Simulation summary

Calculations on the (111) surface of cubic K2MoCl6 (potassium hexachloromolybdate(IV)) (space group Fm-3m) (5.6 Å thick layer) with PET-OMat-S (machine-learned potential) yield a surface energy of 0.04 J/m2.